compound  case  theory  remark  result
intermediate in the aqueous cleavage of the B-O bond of BF2-OSi(OH)3 (a cluster model of borosilicate glass) by F⁻ with NH4⁺  3 further explicit waters, etchant at 1 mol/L, its parts already together, associative path; at this point: adduct  B3LYP-D4/C-PCM  -  B-O distance (bond to the leaving group) 1.447 Å
second transition state in the aqueous cleavage of the B-O bond of BF2-OSi(OH)3 (a cluster model of borosilicate glass) by F⁻  3 further explicit waters, etchant at 1 mol/L, associative path; at this point: B-F forms, B-O breaks and H transfer  B3LYP-D4/C-PCM  the vibrations don't confirm a saddle  B-O distance (bond to the leaving group) 2.766 Å; magnitude of the imaginary frequency 22 cm-1; B-F distance (forming bond) 4.284 Å; angle between the forming bond and the bond to the leaving group 34 degrees